Computed values

DFT (PBE) predicts that Ni2O5P (I4_1/amd) has a net spin moment of 0.00 μB per atom. hybrid DFT (HSE06) gives HgTlO2Cl (C2/m) a theoretical bandgap of 0.69 eV. DFT (r2SCAN) gives Pt3Ni2La (P6/mmm) an atomic volume of 16.8 A^3/atom. r²SCAN+rVV10 predicts that BeLiN (P6_3mc) has a modulus of elasticity in shear of 90.6 GPa and a modulus of elasticity in tension of 217 GPa. DFT (r2SCAN) gives CdHgPbO4 (Pmc2_1) a calculated density of 10.03 g cm⁻³, a cohesive energy per atom of 3.12 eV/atom and a density of states at the Fermi energy of 0.035 per eV per atom. r²SCAN+U predicts that Co3O10P2H (P1) has an atomic volume of 10.3 A^3/atom. r²SCAN+U gives Cs4Mo2O7(O2) (P1) (remark: without LO-TO splitting) a top zone-centre optical mode of 949 cm⁻¹. r²SCAN+rVV10 gives AgH4BO4 (Pba2) an atomic volume of 8.1 A^3/atom. DFT (PBE) gives Mn2Li11O7 (P1) an enthalpy of formation of -1.63 eV/atom. r²SCAN+U gives CrGa2FeO6 (Pc) an enthalpy of formation of -2.08 eV/atom. DFT (r2SCAN) gives In2YN3 (Cmc2_1) a calculated density of 6.10 g cm⁻³, an E_compound − E_competing phases of 83 meV atom⁻¹ and a cohesive energy per atom of 4.52 eV/atom. DFT (r2SCAN) predicts that MgCuO2 (Cmme) has a theoretical bandgap of 0.52 eV. DFT (r2SCAN) gives BeLu2O4 (Cmc2_1) an enthalpy of formation of -3.43 eV/atom. r²SCAN+rVV10 gives rock-salt SrTe (Fm-3m) an atomic volume of 37.0 A^3/atom. r²SCANh gives WHgBa2O6 (Fm-3m) an enthalpy of formation of -2.38 eV/atom. r²SCAN+rVV10 predicts that Rh3Pa3Sb4 (I-43d) has a B_0 of 143 GPa.